{"compound": "amorphous Ga2O3", "system": "O atom (neighbours Ga at 1.86 Å (which has 4 O), Ga at 1.89 Å (5 O), Ga at 1.98 Å (4 O); 2.69 Å from the defect) at interstitial H (charge -1; as H on metal; nearest metals Ga at 1.6 Å, Ga at 2.3 Å, Ga at 2.6 Å, Ga at 2.7 Å and Ga at 3.1 Å)", "method": "HSE06 ΔSCF on r2SCAN geometries", "remark": "not checked against measurements; a learned potential made the glass; usually not the lowest form at this charge; includes a lasting rearrangement of the glass; without the cell's charged background, about 0.2 eV higher per unit of positive charge", "core-electron binding energy shift ΔCEBE of O 1s from the O mean in the defect-free film [eV]": 0.25}
{"compound": "cubic nickel monoaluminide (NiAl)", "space_group": "Pm-3m", "system": "unsupported (110) film with a thickness of 0.61 nm, made, 3 atomic layers, with 8.6 H atoms/nm² adsorbed in an ordered layer on the top face, 300 K, current along [1-10]", "method": "RPBE on rescaled r2SCAN geometries", "remark": "not checked against measurements", "ballistic conductance normalised to width [G₀/nm]": 6.24, "conductance per unit cross-section in the ballistic limit [×10¹⁵ S/m²]": 0.782, "ballistic conductance per unit area normalised by its bulk value": 0.785, "conductivity relative to bulk at the same constant relaxation time": 0.578, "ballistic conductance normalized to the clean-film value in the same crystallographic direction": 0.889}
{"compound": "isolated Al atom on a suspended pristine 1H-MoTe₂ monolayer", "system": "at the transition state for passing through", "method": "r2SCAN+rVV10", "d⊥ from the sheet mid-plane [Å]": 2.23, "Bader effective charge of Al, positive for electron loss [e]": 1.66, "μ_Al (Hirshfeld) [μ_B]": 0.30, "total magnetisation [μ_B]": 1, "minimum Al–Te distance [Å]": 2.46, "minimum Al–Mo distance [Å]": 2.55}
{"compound": "amorphous indium gallium zinc oxide with an atomic ratio of In:Ga:Zn = 2:1:2", "system": "Zn atom (bonded to 4 O; 3.95 Å from the defect) at interstitial H (charge -1; as a hydroxyl; nearest metals Zn at 2.3 Å, Zn at 2.4 Å, In at 2.5 Å, In at 2.7 Å and In at 3.3 Å)", "method": "HSE06 on r2SCAN geometries", "remark": "such values missed their lab check; a learned potential made the glass; metals trap two of the electrons, and in HSE06 such forms are almost never as stable as charge +1; includes a lasting rearrangement of the glass", "⁶⁷Zn C_Q [MHz]": -21.2}
{"compound": "non-crystalline InGaZnO₄", "system": "Zn atom (bonded to 4 O; 3.84 Å from the defect) at an O vacancy holding one H (charge -1; as H on metal; the missing O was bonded to 1 In and 2 Zn; nearest metals Zn at 1.9 Å, In at 2.2 Å, Zn at 2.4 Å, Ga at 3.0 Å and Zn at 3.5 Å)", "method": "r2SCAN", "remark": "such values missed their lab check; a learned potential made the glass; metals trap two of the electrons, and in HSE06 such forms are almost never as stable as charge +1", "⁶⁷Zn C_Q [MHz]": 23.1, "quadrupolar asymmetry parameter ηQ": 0.54}
{"compound": "bare Mo(110) versus methylated amorphous SiO₂ (a model of SiOCH), with 2.8 Si-CH₃ and 1.4 OH per nm²", "system": "initial uptake of bis(ethylcyclopentadienyl)ruthenium after the inhibitor bis(dimethylamino)dimethylsilane (100 Pa; a full layer wherever it stays), precursor at 10 Pa", "method": "transition-state theory on optB88-vdW//r2SCAN+rVV10 (no better than guessing on published processes)", "remark": "r2SCAN+rVV10 missed its lab check on sticking probabilities; first steps on ideal surfaces, not a film's selectivity; one patch of a glass that a learned potential made; the slab may have a lower form; this approach missed its lab check on selectivity; uptake on Mo(110) may be too high; uptake on SiOCH may be too high", "log10 of the relative uptake rate on Mo(110) versus SiOCH at 150 °C": 18.2, "log10 of the relative uptake rate on Mo(110) versus SiOCH at 250 °C": 13.6, "log10 of the relative uptake rate on Mo(110) versus SiOCH at 350 °C": 10.6}
{"compound": "CO2 adsorbed on Si0.5Ge0.5(100), with OH on each dimer's Si and H on its Ge, on alternate sides of the row", "system": "coverage 0.82 per nm², intact", "method": "r2SCAN+rVV10", "remark": "one random arrangement of the alloy; at best metastable, as a reacted form is lower in r2SCAN+rVV10", "Q_Bader(adsorbate), net [e]": -0.02, "vacuum level shift ΔE_vac due to adsorption [eV]": 0.10}
{"compound": "reaction Zn(dmap)* → Zn* + dmap* on Cu(111)", "system": "dmap: 1-dimethylamino-2-propoxide", "method": "harmonic transition-state theory on RPBE//rev-vdW-DF2", "log10 k_fwd (s⁻¹) at 200 °C": 2.6, "log10 k_fwd (s⁻¹) at 300 °C": 4.4, "log10 k_fwd (s⁻¹) at 400 °C": 5.6, "log10 of the reverse rate coefficient in s⁻¹ per surface site at 300 °C, for unit coverages of the reacting species": 12.4}
{"compound": "gaseous Hf(NCO)(OMe)3", "method": "PBE0-D3(BJ)", "central-atom-to-ligand Hf-N distance [Å]": 2.055, "central-atom-to-ligand Hf-O distance [Å]": 1.902, "central Hf atomic charge from intrinsic atomic orbitals [e]": 1.58, "atoms-in-molecules (AIM) charge of the central Hf atom [e]": 2.68}
{"compound": "free-standing Hf₀.₅Zr₀.₅O₂ slab (parent phase: monoclinic P21/c, orientation: (-111), cation layers: 5)", "system": "Hf and Zr in alternate planes, at -1.5% biaxial strain, bare", "method": "r2SCAN+rVV10", "remark": "not checked against measurements", "ECN of cation layer 1 from the higher-vacuum-level face": 5.9, "ECN of cation layer 2 from the higher-vacuum-level face": 6.8, "ECN of cation layer 3 from the higher-vacuum-level face": 6.8, "ECN of cation layer 4 from the higher-vacuum-level face": 6.8, "ECN of cation layer 5 from the higher-vacuum-level face": 5.9}
{"compound": "Si₂H₆ precursor or reactant on a fluorinated monoclinic HfO₂(-111) surface with 18.3 fluorine atoms per nm²", "system": "coverage 0.76 per nm², intact", "method": "r2SCAN+rVV10", "remark": "the surface is metastable, as it has a lower form; some Bader basins are ill defined", "Q_Bader(adsorbate), net [e]": 0.10}
{"compound": "clean molybdenum (110) surface", "system": "reaction Ru(dmbd)(CO)3 → Ru(CO)3* + dmbd* (Ru(dmbd)(CO)3 = tricarbonyl(2,3-dimethylbutadiene)ruthenium), 1.12 nm² cell, gas at 10 Pa", "method": "transition-state theory on rev-vdW-DF2//r2SCAN+rVV10", "remark": "this method missed its lab check on sticking probabilities; from a constrained structure, not a true saddle; with estimated vibrations", "Arrhenius activation energy of the reaction from the adsorbed state at 250 °C [eV]": 0.89, "decadic logarithm of the rate coefficient in s⁻¹ for reaction out of the adsorbed state at 250 °C": 4.3, "decadic logarithm of the reverse reaction rate constant, k in s⁻¹, at 250 °C": 0.1, "log10 of the reactive uptake coefficient at 250 °C": 0.0}
{"compound": "undercoordinated Si atom with three O neighbours near the interface of 4H-SiC/SiO₂ on the polar faces of the 4H-SiC", "system": "4.6 Å into the amorphous SiO2 from interface 1, the Si face, (0001), of 4H-SiC against SiO2, total charge 0, reaction: Si• + HF → Si-F + H", "method": "HISS + transition-state theory with a kT/h prefactor", "remark": "one path at one site in one model; the released atom ends up bonded, not free; an end point may not be fully relaxed; more than one step, with one saddle converged; the reactants have a lower arrangement; not checked against measurements", "log10 of the ZPE-corrected forward rate constant in s⁻¹ at 125 °C": 2.0, "log10 of the ZPE-corrected forward rate constant in s⁻¹ at 400 °C": 6.7}
{"compound": "gaseous SiCl2(NH2)2", "method": "PBE0-D3(BJ)", "central-atom-to-ligand Si-Cl distance [Å]": 2.057, "central-atom-to-ligand Si-N distance [Å]": 1.689, "central Si atomic charge from intrinsic atomic orbitals [e]": 1.37, "atoms-in-molecules (AIM) charge of the central Si atom [e]": 3.08}
{"compound": "aqueous cleavage of the As-O bond of As(OH)2-OAs(OH)2 (a cluster model of the native oxide of a III-V compound of As) by HF2⁻", "system": "3 further explicit waters, etchant at 1 mol/L, direct path with no adduct", "method": "r2SCAN-D4/SMD//B3LYP-D4", "remark": "this method missed its lab check", "Δ‡G at 25 °C (greatest increase from the reactants or any preceding local minimum) [kJ mol⁻¹]": 54.1, "log10 of the pseudo-first-order Eyring rate constant per bond in s⁻¹ at 25 °C and 1 mol/L etchant": 3.3}
{"compound": "ferroelectric Pca2_1 ZrO₂(111) film sandwiched between N-terminated WN(0001) electrodes under short-circuit conditions", "system": "6 cation planes thick, NiAs-type WN strained to fit the film, abrupt single-domain model, polarization counted from cubic fluorite", "method": "TASK on r2SCAN+rVV10 geometries", "remark": "not checked against measurements; an electrode reconstructed", "out-of-plane E-field in the film (negative if depolarizing) [MV/cm]": -7.1}
{"compound": "gas-phase oxidative addition Rh(MeCp) + Si2H6 → Rh(MeCp)(SiH3)2", "method": "r2SCAN-D4//ωB97X-D3(BJ)", "remark": "the same calculation in ωB97M-V missed its lab check on activation energies", "enthalpy of the transition state at 298 K relative to the separated reactants for step 2 of 2 on the triplet pathway [kJ mol⁻¹]": -181.5}
{"compound": "h-boron nitride", "space_group": "P6₃/mmc", "system": "interstitial H atom, at the measured lattice, charge 0, spin 1/2, about C3v symmetry, nucleus: N with 3 B at 1.44 to 1.48 Å, 2.13 Å from the atom with the most spin, mean of 3 alike", "method": "DD-PBE0 on HSE06 geometries", "remark": "this charge is never the stable one", "¹⁴N isotropic hyperfine coupling constant [MHz]": 13.3, "¹⁴N anisotropic hyperfine constant b (A∥ = a + 2b) [MHz]": 6.33, "CQ(¹⁴N) [MHz]": 0.56, "N↑ − N↓ in the atom's Voronoi cell [electrons]": 0.113}
{"compound": "amorphous silicon oxycarbide with 9% C and no H (modelled as Si42C10O64)", "system": "reaction Si-C + HF → Si-F + H-C of one molecule with one Si-C bond, at one 1.89 Å bond picked as typical, with the attacked Si bonded to 3 O and 1 C, and the leaving C to 4 Si at angles of 107°, 114° and 117° to the bond", "method": "PBE0-D3(BJ) on r2SCAN+rVV10 geometries", "remark": "the same calculation in r2SCAN+rVV10 missed its lab check on reaction energies; the glass is a bond-switching model", "ΔE_rxn (vs. free molecule + empty glass, negative = favourable) [eV]": 0.45}
{"compound": "thermal ALD of RhSi on Si-terminated MnP-type RhSi(011) (b < a < c) using Rh(CH₂CHCH₂)(CO)₂ followed by SiH₂I₂", "system": "doses: 10 Pa for 2 s then 100 Pa for 10 s, with 5 s purges", "method": "a mean-field microkinetic model on optB88-vdW//rev-vdW-DF2 (worse than guessing on published processes)", "remark": "this model missed its lab check; growth from the precursor alone may be false; the model has no sink for the precursor's carbon, so any that stays limits growth; no growth of RhSi, with solid SiC favoured; that may be false, as this functional puts deposition too far uphill", "net Rh GPC at 100 °C [atoms/nm²]": 0.00, "net Si GPC at 100 °C [atoms/nm²]": 0.00}
{"compound": "reactant complex of the gas-phase ligand exchange AlH(CH3)2 + AlH(CH3)2 → AlH2(CH3) + Al(CH3)3", "system": "singlet", "method": "PBE0-D3(BJ)//ωB97X-D3(BJ)", "remark": "not checked against measurements", "ΔH_298 with respect to the isolated reactants [kJ mol⁻¹]": -152.8}
{"compound": "hexagonal La2O3", "space_group": "P-3m1", "system": "vacancy of O, charge -2, spin 1, on the O site with 4 La at a mean 2.39 Å, about C3v symmetry, nucleus: O with 4 La at 2.34 to 2.43 Å, 4.64 Å from the atom with the most spin, mean of 3 alike", "method": "DD-PBE0 on HSE06 geometries", "¹⁷O isotropic hyperfine coupling constant [MHz]": -0.75, "¹⁷O anisotropic hfi parameter (A∥ − a)/2 [MHz]": -0.93, "¹⁷O quadrupole coupling constant [MHz]": -0.62, "N↑ − N↓ in the atom's Voronoi cell [electrons]": 0.033}
{"compound": "monoclinic aluminum bromide (AlBr₃)", "space_group": "P2₁/c", "method": "optB88-vdW//rev-vdW-DF2", "remark": "not checked against measurements", "enthalpy of formation (from solid Al and Br₂ gas) [eV atom⁻¹]": -1.42}
{"compound": "magnesium oxide (MgO)", "system": "Ba substituting for Mg, neutral, 1e20 defects/cm³, 300 K, relaxation-time approximation", "method": "HSE06 (partly with r2SCAN force constants) + T-matrix and Boltzmann transport", "remark": "the same calculation in r2SCAN missed its lab check", "frequency up to which the spectral thermal conductivity integrates to 50% of κ_lat [THz]": 6.2, "phonon mean free path at 50% cumulative thermal conductivity [nm]": 21}